PBE predicts that Li2InIO6 (R3) has a net spin moment of 0.00 μB/atom.